Calculated properties

AlBP2 (space group I-42d) was studied in r²SCAN, where its bulk modulus equals 121 GPa.